DFT results

We ran a fit to the RPA's screening (on r2SCAN's bands) on scheelite-type ReNaO4 and found that its screening wavenumber is 1.37 Å⁻¹.